Crystal & Symmetry & Theory & Result \\
\hline
Ge$_3$S$_4$Sr & Pm & r²SCAN & refractive indices for light polarised (at θ = 12° from z and φ = 180° from x) 2.895; refractive indices for light polarised (at θ = 78° from z and φ = 0° from x) 3.093; refractive indices for light polarised (along b) 3.346 \\
Ti3Pd4Sb4 & I-42m & r²SCAN & refractive indices for light polarised (across c) 4.509; refractive indices for light polarised (along c) 4.467 \\
BaMgO$_7$Te$_2$ & Ama2 & r²SCAN & refractive indices for light polarised (along a) 1.935; refractive indices for light polarised (along b) 1.843; refractive indices for light polarised (along c) 2.035 \\
C$_6$H$_3$KN$_2$O$_4$ & Cc & r²SCAN & refractive indices for light polarised (at θ = 49° from z and φ = 180° from x) 1.422; refractive indices for light polarised (along b) 1.670; refractive indices for light polarised (at θ = 41° from z and φ = 0° from x) 1.773 \\